Calculated properties

CuAl<sub>2</sub> in I4/mcm, Zn<sub>Cu</sub> defect
functional: PBEsol
remark: not checked against measurements
relative formation energy of Zn (most stable site = 0) under extreme Cu-rich conditions, at which a native defect forms at no energy cost: 0.74 eV
relative formation energy of Zn (most stable site = 0) under extreme Al-rich conditions, at which a native defect forms at no energy cost: 0.00 eV
ΔE<sub>f</sub> relative to the most stable Zn site (midpoint chemical potentials): 0.07 eV

TiSi2 in Fddd, Zn on Ti's site, with a the shortest axis and c the longest
functional: r2SCAN
remark: not checked against measurements
relative formation energy of Zn (most stable site = 0) under extreme Ti-rich conditions, at which a native defect forms at no energy cost: 3.36 eV
relative formation energy of Zn (most stable site = 0) under extreme Si-rich conditions, at which a native defect forms at no energy cost: 0.00 eV
ΔE<sub>f</sub> relative to the most stable Zn site (midpoint chemical potentials): 0.62 eV